Computed values

compound, space group, case, theory, remark, result
NH2N adsorbed on N/Ti-terminated TiN(100), -, -, RPBE//rev-vdW-DF2, the same calculation in rev-vdW-DF2 missed its lab check, formation energy with NH₃(g) and H₂(g) as reference states 2.55 eV
amorphous indium gallium zinc oxide with an atomic ratio of In:Ga:Zn = 2:1:1, -, "O atom (bonded to 3 In and 1 Zn; 3.78 Å from the defect) at an O vacancy (charge +2; the missing O was bonded to 4 In; nearest metals In at 2.1 Å, In at 2.2 Å, In at 2.6 Å, In at 2.9 Å and In at 3.5 Å)", LAK on r2SCAN geometries, such values missed their lab check; a learned potential made the glass, ¹⁷O QCC (C_Q) -3.09 MHz
La-doped wurtzite Al₀.₆₇Sc₀.₃₃N with La on 8.33% of cation sites, -, "(0001) film, +1% biaxial strain, one Al₂₈Sc₁₆La₄N₄₈ SQS", r2SCAN+rVV10, -, mean qB(Al) 2.48 e; mean qB(Sc) 1.88 e; mean qB(La) 1.80 e; mean qB(N) -2.23 e
gas-phase dissociative electron attachment e⁻ + Al2Me6 → AlMe3⁻ + AlMe3, -, -, PBE0-D3(BJ)//ωB97X-D3(BJ), not checked against measurements, thermodynamic energy threshold E_thr at 0 K 0.95 eV
amorphous indium gallium zinc oxide with an atomic ratio of In:Ga:Zn = 1:3:2, -, "O atom (bonded to 1 In, 2 Ga and 1 Zn; to 1 In, 1 Ga and 1 Zn without the defect; 2.57 Å from the defect) at interstitial H (charge -1; as H on metal; nearest metals Zn at 1.7 Å, In at 1.8 Å, Ga at 2.8 Å, In at 3.2 Å and Zn at 3.2 Å)", LAK on r2SCAN geometries, such values missed their lab check; a learned potential made the glass; the structure isn't a minimum in HSE06; usually not the lowest form at this charge, ¹⁷O QCC (C_Q) -2.67 MHz
NiO (bulk), Fm-3m, etch reaction NiO(s) + 2 HCl(g) + 2 NMe3(g) → NiCl2(NMe3)2(g) + H2O(g), RPBE//r2SCAN+rVV10, only r2SCAN+rVV10 has a lab check's verdict, ΔE_rxn per atom removed (overall reaction) -1.53 eV
amorphous In-Ga-Zn oxide (In:Ga:Zn = 4:1:1), -, "O atom (bonded to 4 In; 2.74 Å from the defect) at an O vacancy holding one H (charge -1; as H on metal; the missing O was bonded to 3 In and 1 Ga; nearest metals In at 1.6 Å, In at 1.7 Å, In at 2.5 Å, In at 3.3 Å and In at 3.4 Å)", r2SCAN meta-GGA, "such values missed their lab check; a learned potential made the glass; it may ionize in a larger cell; metals trap two of the electrons, and in HSE06 such forms are almost never as stable as charge +1", ¹⁷O QCC (C_Q) -2.94 MHz; EFG tensor asymmetry 0.68
"mixed H/Br-terminated Si(111), made from the one-H-per-top-Si-atom surface by replacing 0.9 H per nm² with Br", -, "reaction H(surface) + HBr(g) → Br(surface) + H2(g), surface area of 1.15 nm² per cell", rev-vdW-DF2//r2SCAN+rVV10, r2SCAN+rVV10 missed its lab check on metals, mean differential reaction energy over the range from zero to this coverage -0.96 eV
"atomic Cl adsorbed on bare CoSi2(111), ending in a Si-Co-Si trilayer", -, at an adsorbate coverage of 0.91 per square nanometre, r2SCAN+rVV10, -, shortest bond from adsorbate Cl to surface Co 2.39 Å; shortest bond from adsorbate Cl to surface Si 2.16 Å
"co-substituted orthorhombic HfO₂ (space group Pbcn, No. 60) with cation-site occupancies of 3.12% Y and 3.12% Gd and 1.56% of the O sublattice unoccupied to balance the charge", -, "fully relaxed, single Hf₃₀YGdO₆₃ SQS", HSE06 on r2SCAN+rVV10 geometries, not checked against measurements, energy relative to the polar o-phase (Pca2_1) 28.7 meV per formula unit
isolated neutral Zn–Ga diatomic system, -, "projectile: Zn, target: Ga at rest, energy: lab frame, scattering: classical, potential: repulsive part, state: lowest found", scalar-relativistic r2SCAN, not checked against measurements, elastic stopping cross section at 194 eV 350 eV Å²; elastic stopping cross section at 581 eV 671 eV Å²; elastic stopping cross section at 1938 eV 1210 eV Å²; elastic stopping cross section at 5813 eV 1830 eV Å²
"native oxide of tungsten, modeled as amorphous WO₃ with 4.1 OH per nm²", -, "reaction RuO4 → RuO4 (which only trades O with the surface, and is left with no bond to it), A = 1.46 nm², P = 10 Pa", transition-state theory on HSE06-D3(BJ)//r2SCAN+rVV10, "r2SCAN+rVV10 missed its lab check on sticking probabilities; a product has no bond to the surface, and might desorb; one patch of a glass that a learned potential made; the product can fall back, so it assumes a further step that takes 1 s; the saddle covers only part of the step; the saddle may be that of another motion", "log10 of the net rate per site in s⁻¹ at 150 °C, ignoring competing reactions -9.1; log10 of the net rate per site in s⁻¹ at 250 °C, ignoring competing reactions -7.4; log10 of the net rate per site in s⁻¹ at 350 °C, ignoring competing reactions -7.4; log10 of the net rate per site in s⁻¹ at 450 °C, ignoring competing reactions -7.9"
iridium, "Fm3̄m, No. 225", "free-standing 0.68 nm thick (110) film, number of atomic layers N = 5", PBEsol on rescaled r2SCAN geometries, this method missed its lab check on elements' work functions, Φ 4.83 eV
H₂SO₄-mediated Sn–O bond scission in the SnO₂ model cluster Sn(OH)₃-OSn(OH)₃ in water, -, "extra explicit H2O: 3, etchant: 1 mol/L, preassociated, pathway: metal binds incoming ligand first", r2SCAN-D4/SMD//B3LYP-D4, "this method missed its lab check; the metal has fewer neighbors than in many solids, so may react far more easily than its film; the metal may hold too few waters; ωB97M-V's barriers on metals are below measured ones; forms with a further bridge, which can be much lower, were left out", ΔG‡ at 25 °C (maximum rise in G from the reactants or any prior minimum) 53.1 kJ mol⁻¹; log10 of the per-bond transition state theory rate in s⁻¹ at 25 °C with 1 M preformed etchant complex 3.5
the gas-phase ion-pair formation e⁻ + Ga(OH2) → Ga⁻ + H2O⁺ + e⁻, -, -, PBE0-D3(BJ)//ωB97X-D3(BJ), not checked against measurements; an atom's spin-orbit lowering may be too small, thermodynamic energy threshold E_thr at 0 K 12.29 eV
bond scission in a free CF₃NO molecule to form CF₃ and NO, -, parent molecule: trifluoronitrosomethane, r2SCAN-D4//ωB97X-D3(BJ), not checked against measurements, bond dissociation energy at 0 K 1.48 eV
cleavage of the C₂H₅–I bond in gas-phase C₂H₅I, -, parent molecule: iodoethane, CCSD(T)//ωB97X-D3(BJ), not checked against measurements, bond dissociation energy at 0 K 2.31 eV
aqueous cleavage of the Sn-O bond of Sn(OH)3-OSi(OH)3 (a cluster model of a silicate of Sn) by water, -, "hydrolysis in pure water, 3 additional explicit water molecules", LC-ωPBE-D3(BJ)/SMD//B3LYP-D4, "this method missed its lab check; the change with temperature is unreliable; rough, as its top isn't a saddle; the metal has fewer neighbors than in many solids, so may react far more easily than its film; the metal may hold too few waters; ωB97M-V's barriers on metals are below measured ones; forms with a further bridge, which can be much lower, were left out", log10 of the Eyring rate constant per bond (s⁻¹) in pure water at 80 °C 5.8; log10 of the Eyring rate constant per bond (s⁻¹) in pure water at 160 °C 6.9
wurtzite Al0.67Sc0.33N with Zn on 2.08% of the cation sites and Ti on 2.08% of the cation sites, -, "stress-free, one quasi-random Al30Sc16TiZnN48 cell, single domain", r2SCAN+rVV10, not checked against measurements, "e33 2.66 C/m²; e31 -0.73 C/m²; e15 -0.24 C/m²; effective thin-film piezoelectric coefficient e31,f -2.51 C/m²"
rearranged configuration of a-Si₃N₄ with surface NH₂ and NH after F-for-NH₂ substitution at 3.4 nm⁻², -, "reaction NH2(surface) + 1/2 F2(g) → F(surface) + 1/2 N2(g) + H2(g), surface area of 1.16 nm² per cell", HSE06//r2SCAN+rVV10, not checked against measurements; its edge-sharing tetrahedra may be unusually reactive; one patch of a glass that a learned potential made, mean differential reaction energy over the range from zero to this coverage -2.70 eV
gas-phase reaction SbH2(iPr) → SbH3 + propene, -, -, PBE0-D3(BJ), not checked against measurements, ΔH_298K for the reaction 99.5 kJ mol⁻¹; reaction entropy at 298 K and 1 bar 148 J/(mol K)
gas-phase reaction MoCpEt(CO)3 + SiH4 → MoCpH(CO)3 + SiH3Et, -, -, ωB97M-V//PBE0-D3(BJ), not checked against measurements, ΔH_298K for the reaction -77.1 kJ mol⁻¹; Gibbs free energy of reaction at 298 K and 1 bar -91 kJ mol⁻¹; Gibbs free energy of reaction at 500 K and 1 bar -101 kJ mol⁻¹; Gibbs free energy of reaction at 700 K and 1 bar -111 kJ mol⁻¹
monoclinic (P21/c) ZrO2, -, "clamped to the polar phase's (101) plane at -2% biaxial strain, in its own lowest orientation", DFT-LDA, not checked against measurements; the monoclinic phase is strongly distorted, "orientationally averaged static dielectric constant, clamped cell 25.3; static permittivity normal to the film (at fixed strain, with its long axis at about 45° to the film's normal, its twofold axis in the film's plane and the normal within its acute angle) 23.7; one third of the trace of the optical dielectric tensor 5.30; minimum principal value of the static relative permittivity tensor at fixed strain 17.8; ε2^S (static, ε1^S ≤ ε2^S ≤ ε3^S, principal values) 23.2; largest principal static εr at constant strain 35.0"
Co(0001) (clean surface), -, "surface Co atom (bonded to H and 9 Co; level with the adsorbate-free surface's top heavy atom; one of 3 alike) beside adsorbed atomic H, surface concentration Γ = 1.19 nm⁻²", r2SCAN on r2SCAN+rVV10 geometries, -, "net Bader charge of the cobalt atom in the ground state 0.07 e; net Bader charge of the core-ionized cobalt atom, core-hole charge included -0.05 e; ground-state spin moment localized on Co 1.81 Bohr magnetons; Co atomic spin moment (core-hole state) 0.47 Bohr magnetons"
gaseous ICl, -, name: iodine monochloride, ωB97M-V//ωB97X-D3(BJ), -, "E(cation, optimized) − E(cation, neutral geometry) -0.06 eV; anion relaxation energy (E_relaxed − E_neutral geometry) -1.20 eV"
amorphous In-Ga-Zn oxide (In:Ga:Zn = 5:1:3), -, "O atom (bonded to 2 In and 2 Zn; 3.80 Å from the defect) at interstitial H (charge -1; as a hydroxyl; nearest metals Zn at 2.5 Å, Zn at 2.6 Å, Zn at 2.6 Å, In at 2.9 Å and In at 2.9 Å)", r2SCAN meta-GGA, "such values missed their lab check; a learned potential made the glass; metals trap two of the electrons, and in HSE06 such forms are almost never as stable as charge +1; includes a lasting rearrangement of the glass", ¹⁷O QCC (C_Q) 3.00 MHz; EFG tensor asymmetry 0.79
the gas-phase ion-pair formation e⁻ + HF → F⁻ + H⁺ + e⁻, -, -, ωB97M-V//ωB97X-D3(BJ), not checked against measurements, thermodynamic energy threshold E_thr at 0 K 15.86 eV
"m-phase Hf₀.₇₅Zr₀.₂₅O₂ (P21/c), uncompensated V_O site fraction 3.12%", -, "fully relaxed, single Hf₂₄Zr₈O₆₂ SQS", DFT (PBEsol), not checked against measurements, energy relative to the polar o-phase (Pca2_1) -47.0 meV per formula unit
interstitial hydrogen in amorphous indium zinc oxide (In:Zn = 1:3), -, -, DD-PBE0, "a learned potential made the glass; the activation energy is too high, to judge by measurements", "std. dev. over samples of the long-range hopping barrier from the deepest site, charge +1 0.16 eV"
initially clean InP(110) after adsorption of 12.2 F atoms per nm², -, "reaction F(g) → F(surface), surface area of 1.47 nm² per cell", r2SCAN+rVV10, "this method missed its lab check on metals; a rebuilt layer, which a real surface needn't reach", mean differential reaction energy over the range from zero to this coverage -4.40 eV
copper, "Fm3̄m, No. 225", "C-C pair (interstitial C), two C atoms 1.34 Å apart in a 108-site supercell, one surrounded by 4 Cu atoms and one by 6, 3 host neighbors in common", r2SCAN meta-GGA, -, "relaxation volume difference ΔΩ_rel (pair minus sum of isolated defects) 3.3 Å^3; maximum host-atom displacement 0.42 Å; C QTAIM charge (lower of 2 unique values) -0.70 e; Bader charge on C (higher of 2 distinct values) -0.55 e; d_min(C–Cu), lower of 2 distinct values 1.81 Å; d_min(C–Cu), higher of 2 distinct values 1.98 Å"
amorphous HfO₂ with 6.7 OH/nm², -, "reaction [C5H7O2]* + HfCp(NMe2)3 → NMe2* + [C5H7O2]Hf(C5H5)(NMe2)2* (HfCp(NMe2)3 = (cyclopentadienyl)tris(dimethylamido)hafnium) at a full inhibitor layer of acetylacetone (enol) (bound by Hacac + OH* → C5H7O2* + H2O; 3.3 per nm²), less one molecule per cell,, A = 1.19 nm², P = 10 Pa", transition-state theory on r2SCAN+rVV10, "not checked against measurements; a higher saddle may lie on the way; from a constrained structure, not a true saddle; one patch of a glass that a learned potential made; other bonds change too; with estimated vibrations", "log10 of the net rate per site in s⁻¹ at 150 °C, ignoring competing reactions -26.6; log10 of the net rate per site in s⁻¹ at 250 °C, ignoring competing reactions -22.5; log10 of the net rate per site in s⁻¹ at 350 °C, ignoring competing reactions -19.6"